Simulation summary

compound	symmetry	case	theory	remark	result	lab value
rhombohedral NbHfCN	R3m	-	LDA	-	mean atomic volume 11.1 Å³/atom	-
rhombohedral Al₂O₃	R3̄	(112̄0) surface, d_slab = 7.2 Å	RPBE	-	IP 7.10 eV	-
SiO₂	-	thin (001)-oriented layer, roughly 9 angstroms thick	rev-vdW-DF2	-	conduction band minimum below the vacuum level 4.88 eV	-
orthorhombic GaAl₃As₂Sb₂	Pmm2	-	PET-MAD-S 1.6 (machine-learned potential)	-	isotropic shear modulus μ (Hill approximation) 33.30 GPa; E_VRH 83.92 GPa; maximum zone-centre phonon frequency ω_max of the modelled cell 352.8 cm^-1; ν (Hill average) 0.260; calculated Vickers hardness (empirical relation) 5.028 GPa; polycrystalline longitudinal elastic wave velocity vl 4.865 km/s	-
hexagonal IrMo	P6̄m2	(112̄0) surface, d_slab = 5.5 Å	LDA	-	specific surface energy 3.44 J m⁻²	-
RuCoSi2	P21	(100) surface, 4.6 Å film	optB88-vdW	-	WF 4.67 eV	-
Lu4MgHgS8	F-43m	-	PBEsol	-	ΔEf -1.74 eV per atom	-
NbCu	P63/mmc	(10-10) surface, 6.9 Å film	PBE	doubtful: it includes the strain energy of another functional's geometry	specific surface energy 1.14 J m⁻²	-
CsCl-type AlNi	-	(110) surface, d_slab = 18.4 Å	LDA	doubtful: it includes the strain energy of another functional's geometry	specific surface energy 2.03 J m⁻²	-
tetragonal Pd₂GeSi	P4/mmm	(110) surface, d_slab = 6.5 Å	PBE	-	specific surface energy 0.63 J m⁻²	-
trigonal CdMgSSe	P3m1	(112̄0) surface, d_slab = 8.4 Å	PBE	-	IP 6.06 eV	-
orthorhombic AlTi	Pmmm	-	PBEsol	-	ΔEf -0.20 eV per atom	AlTi (P4/mmm): formation enthalpy -75 kJ/mol
rhombohedral Ga₃InCdMgO₈	R3m	-	SevenNet-l3i5 (machine-learned potential)	-	compression modulus 150 GPa	-
Pd	-	(111) surface, d_slab = 20.5 Å	r2SCAN	-	specific surface energy 1.47 J m⁻²	Pd (fcc, Fm-3m): mean surface energy 2.1 J/m²
monoclinic TiWZr₂Se₈	C2/m	-	rev-vdW-DF2	-	density of states within about 0.4 eV of the Fermi energy 0.452 states/eV per atom	-
tetragonal Sr₁₆H₁₆Br₁₅Cl	I4mm	-	MS2	-	theoretical largest energy gap near the Fermi level 4.313 eV; theoretical energy gap between occupied and unoccupied states 4.313 eV	-
GaAlP2	P-4m2	neutral H interstitial, 32-atom cell, from the pure elements	MACE-MPA-0+D3(BJ) (machine-learned potential)	-	formation enthalpy 1.23 eV	-
γ-SnF₂	P4₁2₁2	indium replacing tin, 1 out of 8	PBEsol	-	net μ_spin per cell 1 μB; largest on-site spin moment 0.290 μB	-
orthorhombic HgCdPI	Pmm2	-	PBEsol	-	theoretical largest energy gap near the Fermi level 0.990 eV; theoretical energy gap between occupied and unoccupied states 0.990 eV	-
FeB-type TiSi	Pnma	(100) surface, 13.1 Å film	PBE	-	density of states within about 0.2 eV of the Fermi energy 0.556 states/eV per atom	-
orthorhombic VLiCs₂O₄	Cmc2₁	-	PBEsol	-	electron effective mass 3.68 m_e	-
orthorhombic GeSi₅	Imm2	-	PBE	-	mean atomic volume 20.9 Å³/atom	-
orthorhombic CrB	-	(001) surface, d_slab = 11.6 Å	PBEsol	-	average nearest-neighbor distance ⟨dNN⟩ 1.938 Å; slab thickness between the outermost nuclei 10.13 Å; separation of the closest pair of atoms 1.741 Å	-
tetragonal Nb₂CaBaO₆	P4mm	sodium replacing calcium, 1 out of 4	PBE	-	substitutional energy 0.68 eV	-
orthorhombic SnSiO₄	Cmmm	-	SevenNet-l3i5 (machine-learned potential)	-	mean atomic volume 10.1 Å³/atom	-
tetragonal SnZrHf₂O₈	I4̄2m	-	LDA	-	reciprocal of the direction-averaged inverse hole effective mass 1.446 m_e	-
monoclinic TiZrO₄	P2₁/m	-	PBEsol	-	direction-averaged optical dielectric constant 3.727; direction-averaged n(0) 1.931	TiZrO4 (Pbcn): refractive index 2.2 (film, at 500 nm)
cubic SrF₂	-	(111) surface, d_slab = 6.6 Å	PW91	-	conduction band minimum below the vacuum level 0.53 eV	-
laitakarite (Bi₄Se₃)	-	neutral carbon at an interstitial site, 28-atom host supercell	PBE+D3(BJ)	-	displacement d_max of the most displaced host atom 0.978 Å	-
tetragonal Al₄CoIr	P4/mmm	-	PBEsol	-	density of states within about 0.4 eV of the Fermi energy 0.383 states/eV per atom	-
trigonal MnZnS₂	P3m1	copper replacing manganese (site 2 of 2), 25% Cu doping	PBE	-	unit-cell parameter a 3.860 Å; c-axis length 12.68 Å; average of the 4 shortest interatomic distances from the doping site 2.327 Å; change in average atomic volume -3.684 %	-
rhombohedral Ti₂SrBaO₆	R3m	-	PBEsol	-	unit-cell parameter a 5.573 Å; c-axis length 13.68 Å	-